RaS2 in C2/c, (001) in-plane biaxial strain of +1.6% / DFT-PBEsol / cell volume per atom: 30.9 Å³ per atom
Na3TaSe3S in Cm / DFT-PBEsol / cell volume per atom: 30.7 Å³ per atom
Cs2ZnF5 in P4/mmm, (001) in-plane biaxial strain of -2% / DFT (LDA) (remark: without LO-TO splitting) / highest optical phonon frequency at Γ: 470 cm-1
Ta4Nb4CoRu in Cmmm / DFT (LDA) / magnetic moment: 0.00 μ_B/atom
Al4P2AsSb in R3m / DFT-PBEsol / elastic modulus C44: 32.88 GPa / Voigt-Reuss-Hill Poisson ratio ν_VRH: 0.274 / estimated Vickers hardness (empirical correlation): 5.793 GPa / isotropic aggregate V_P: 6.116 km s⁻¹ / v_t (polycrystal): 3.413 km s⁻¹ / Debye characteristic temperature from elastic data: 397.2 K
Fe7Al2 in P-3m1, +3.6% biaxial strain in (0001), no Poisson relaxation / DFT-r2SCAN / mean NN distance: 2.442 Å / minimum first-shell distance around Fe: 2.402 Å / distance from iron to the furthest atom in its first coordination sphere: 2.990 Å
Ba4Zn3CdSn4 in Imm2 / MACE-MPA-0 (machine-learned potential) / B_0: 32 GPa
In4As3Bi in Amm2 / GFN1-xTB (tight binding) (remark: without LO-TO splitting) / highest optical phonon frequency at Γ: 208 cm-1
In4GaP4Sb in R3m / SevenNet-l3i5 (machine-learned potential) (remark: without LO-TO splitting) / highest optical phonon frequency at Γ: 340 cm-1
Zn6Ta3VO16 in Cm / DFT-HSE06 / calculated bandgap energy: 5.04 eV
HfZrIr4Ga2 in Cmmm / vdW-DF-cx (remark: doubtful: it includes the strain energy of another functional's geometry) / formation energy referenced to the I4/mmm phases of HfIr2Ga and ZrIr2Ga: 0.194 meV/atom
TaNi5 in Cmmm, -2.25% biaxial strain in (001), no Poisson relaxation / DFT-r2SCAN / lowest zone-center optical phonon frequency (negative if imaginary): 159.5 cm-1